Calculated properties

Sc2AlN3 (space group Immm), -1% [001] uniaxial strain by PET-MAD-S 1.6+D3(BJ) (machine-learned potential) -> strain energy Es 1.458 meV atom⁻¹, applied uniaxial stress (σ > 0 for tension) -4.668 GPa
Mg2AuGaS4 (space group I-42m) by GGA-PBEsol -> mean high-frequency relative permittivity 6.328, n_avg (long-wavelength limit, mean over directions) 2.516, extraordinary minus ordinary refractive index -0.176
Rh2PtCu3 (space group Pm) by GGA-PBEsol -> calculated energy gap 0.00 eV
LaCuSi (space group P63/mmc) by PBEsol+U -> calculated energy gap 0.00 eV
Ti2Al (space group P-62m) by LDA -> cell volume per atom 15.8 Å^3/atom
ordered In0.75Ga0.25 (space group Pm-3m) by rSCAN (remark: doubtful) -> Fermi-surface average of vF 11.51 10⁵ m/s
K3TaSeTe3 (space group R3m), +1.6% [1-100] uniaxial strain by r²SCAN -> lowest ω_opt(Γ) (< 0 if imaginary) 45.46 cm-1
Rb2Li2SiO4 (space group C2/m) by HSE -> calculated energy gap 5.30 eV
CsBi2F7 (space group Cmmm), pressure: 7.5 GPa by GGA-PBEsol (remark: without LO-TO splitting) -> maximum zone-center phonon frequency (no LO-TO splitting) 515 cm-1
PdIn (space group Pm-3m), +1.5% [111] uniaxial strain by SOGGA -> lowest ω_opt(Γ) (< 0 if imaginary) 138.4 cm-1
TaWV2S8 (space group Pmm2) by r2SCAN+D3(BJ) -> distance from vanadium to the furthest atom in its first coordination sphere 2.401 Å
CaCo2SiSb (space group I4mm), +2.4% biaxial strain in the (001) plane, other dimensions held by r²SCAN -> average DOS within approximately ±0.2 eV of the Fermi level 0.680 states/eV per atom, strain energy Es 13.92 meV atom⁻¹, mean in-plane normal stress in the tension-positive convention 5.081 GPa
CuIn3Sb2Te2 (space group P-4m2) by GGA-PBEsol -> cell volume per atom 32.1 Å^3/atom
Rb2AsCl5 (space group I4mm) by GGA-PBEsol -> cell volume per atom 30.6 Å^3/atom
Ba3RaPd2O6 (space group C2) by PET-MAD-S 1.6 (machine-learned potential) -> Debye temperature from elastic constants 312.9 K
RbTlPdF3Br (space group Pm) by r2SCAN+SOC -> formation energy referenced to the Amm2 phases of Rb2PdF3Br and Tl2PdF3Br -0.355 meV atom⁻¹
α-quartz GeO2 (space group P3121), +1.5% biaxial strain in the (0001) plane by r²SCAN -> calculated energy gap 4.17 eV; vs experiment: unstrained GeO2 (hexagonal, quartz type, P3121): band gap = 6.6 eV
KYSSe (space group R3m) by r²SCAN -> density 3.617 g/cm³, average nearest-neighbor distance 2.914 Å, cell length a 4.118 Å, unit-cell parameter c 22.41 Å, average distance from the K site to its 6 nearest neighbors 3.245 Å
Mo3B4 (space group Immm) by GGA-PBEsol -> B0 326 GPa
In2PAs (space group P3m1), +2.4% biaxial strain in the (0001) plane by r²SCAN -> cell length a 4.341 Å, unit-cell parameter c 13.76 Å, density 4.963 g/cm³, average nearest-neighbor distance 2.610 Å, minimum first-shell coordination distance d_min of P 2.574 Å, distance from phosphorus to the furthest atom in its first coordination sphere 2.624 Å
Y2CoNiSe6 (space group R-3) by PET-OMat-S (machine-learned potential) -> shear modulus (VRH average) 25.18 GPa, Young's modulus (Voigt–Reuss–Hill average) 68.50 GPa, C11 148.5 GPa, C12 77.28 GPa, C13 63.35 GPa, C33 80.83 GPa
platinum digermanide (PtGe2) (space group Fm-3m), lattice parameters set to PtSn2 values by HSE03 -> average DOS within approximately ±0.2 eV of the Fermi level 0.430 states/eV per atom
Cu2NiSiS3Te (space group Cm) by PET-OMat-S (machine-learned potential) -> shear modulus (VRH average) 26.58 GPa, Young's modulus (Voigt–Reuss–Hill average) 71.08 GPa, Poisson's ratio νH in the Hill approximation 0.337, isotropic aggregate VP 4.761 km/s, vt (polycrystal) 2.360 km/s, Debye temperature from elastic constants 295.3 K
Na3Ta2BiO9 (space group P-3m1) by SCAN+rVV10 -> formation enthalpy -2.31 eV atom⁻¹
Ca3MoO6 (space group R3) by HSE06+BSE -> ground-state direct-exciton binding energy 1.677 eV, lowest dipole-allowed exciton energy 3.125 eV
Hg3S2Se (space group C2/c) by rev-vdW-DF2 (remark: doubtful) -> CBM effective mass 0.34 m_0
Mg6Al2N (space group Fm-3m) by LDA (remark: without LO-TO splitting) -> maximum zone-center phonon frequency (no LO-TO splitting) 477 cm-1
RbHgScF6 (space group P312) by r2SCAN+rVV10 -> cell volume per atom 18.6 Å^3/atom
In2Al2AsP3 (space group P3m1) by r²SCAN -> density 3.966 g/cm³, average nearest-neighbor distance 2.447 Å, cell length a 4.041 Å, unit-cell parameter c 13.36 Å, average distance from the P site to its 4 nearest neighbors 2.473 Å
Ba3Sr4O7 (space group Immm) by GGA-PBEsol (remark: without LO-TO splitting) -> maximum zone-center phonon frequency (no LO-TO splitting) 431 cm-1
ZrSe (space group Cmcm) by GGA-PBEsol -> calculated energy gap 0.00 eV
NbPtNi4 (space group F-43m) by r2SCAN-L -> average DOS within approximately ±0.2 eV of the Fermi level 0.782 states/eV per atom